Simulation summary

formula & symmetry & theory & result \\
\hline
CsLiSeO4 & P31c & DFT (r2SCAN) & electric field gradient V_zz at Cs -1.96 ×10²¹ V/m²; EFG asymmetry (Cs) 0.00; modulus of the cesium nuclear quadrupole coupling e²Qq/h 0.162 MHz; highest NQR transition frequency for Cs 0.035 MHz; electric field gradient V_zz at Li 0.044 ×10²¹ V/m²; EFG asymmetry (Li) 0.00 \\
C11H18N2O3S2 & P-1 & r2SCAN+rVV10 shifted to the HSE06 gap & threshold energy for direct absorption of 1 per micrometer 4.14 eV; calculated energy difference ΔE (absorption onset minus band gap) 0.02 eV; threshold energy for direct absorption of 10 per micrometer 4.53 eV; direct-transition absorption coefficient α(589 nm) 0.00 per μm; ideal solar cell efficiency for a 0.5 μm thick absorber with direct absorption only 0.0 % \\
Ag2CrCl6 & P-1 & r2SCAN+U+rVV10 & minimum chromium–chlorine bond distance d_min 2.34 angstrom; minimum silver–chlorine bond distance d_min 2.56 angstrom \\
Mg3Zn8Ga & R3m & DFT (r2SCAN) & average Mg Bader charge 1.56 e; average Zn Bader charge -0.55 e; average Ga Bader charge -0.28 e \\
Rb3La2NpTe6 & C2/m & r2SCAN+rVV10 & electron effective mass at 4° from the a axis 0.50 m₀; electron effective mass along the b axis 0.67 m₀; effective mass of electrons at an angle of 4° to the normal of the ab plane 0.75 m₀ \\
Cu2CoF8 & P-1 & r2SCAN+U+rVV10 & calculated smallest direct gap 0.41 eV \\
YPdPtAl & P63mc & DFT (r2SCAN) & Re(ε) at 633 nm -6.4; ε_2 at 633 nm 9.7 \\
C12H14N4S2 & P-1 & r2SCAN+rVV10 & formation energy relative to the convex hull 216 meV/atom; atomization energy per atom 4.72 eV atom⁻¹; mass density 1.46 g/cm3 \\
CoSn3 & I41/acd & DFT (r2SCAN) & average Bader volume per Co atom 14.2 Å3; average Bader volume per Sn atom 23.3 Å3 \\
SrPdGa2 & Cmcm & DFT (r2SCAN) & stiffness coefficient c11 120 GPa; stiffness coefficient c12 35.0 GPa; stiffness coefficient c13 64.0 GPa; stiffness coefficient c22 73.6 GPa; stiffness coefficient c23 32.3 GPa; stiffness coefficient c33 83.7 GPa \\
BaCaZnO3 & Cmcm & r2SCAN shifted to the HSE06 gap & threshold energy for direct absorption of 1 per micrometer 4.40 eV; calculated energy difference ΔE (absorption onset minus band gap) 0.05 eV; threshold energy for direct absorption of 10 per micrometer 5.16 eV; direct-transition absorption coefficient α(589 nm) 0.00 per μm; ideal solar cell efficiency for a 0.5 μm thick absorber with direct absorption only 0.0 % \\
Cu2ZnSiSe4 & I-42m & DFT (r2SCAN) & n-type DOS effective mass 0.13 m₀; effective density of states in the conduction band at 300 K 1.2e+18 cm⁻³; energy difference between the first and second conduction bands 0.99 eV; m_h* 0.72 m₀; valence-band density-of-states effective mass 1.4 m₀; effective density of states for holes at T = 300 K 4.3e+19 cm⁻³ \\